Y3O4Br (Cmcm, No. 63); r2SCAN; electron mass (along a): 0.36 m_e; electron mass (along c): 0.54 m_e; electron mass (along b): 0.70 m_e
CaLaCr2O6 (calcium lanthanum chromium oxide) (Pmn21, No. 31); r2SCAN+U; electron mass (along b): 1.3 m_e; electron mass (along c): 1.4 m_e; electron mass (along a): 36 m_e